Formula, Symmetry, Case, Theory, Remark, Local spin population from Voronoi analysis [electrons]
HfO2 (hafnium oxide), Pca2_1, "Si_Hf-V_O, charge -3, spin 1/2, on the O site with 3 Hf at a mean 2.10 Å, about C1 symmetry, nucleus: Si with 2 O at 1.76 to 1.79 Å and 2 Hf at 2.59 to 2.83 Å, part of the defect and with the most spin", DD-PBE0 on HSE06 geometries, the electron may be partly the host's own, 0.267
alpha-quartz SiO2, P3221, "Hf on Si's site next to N on O's site, charge +1, spin 1, about C1 symmetry, nucleus: Si with 3 O at 1.59 to 1.60 Å and 1 N at 1.81 Å, 1.81 Å from the atom with the most spin", DD-PBE0 on HSE06 geometries, -, 0.008